First-principles data

cubic BaTiO3
functional: r2SCAN+D3(BJ)-ATM
ΔE (vs. Amm2 phase): 6.42 meV per atom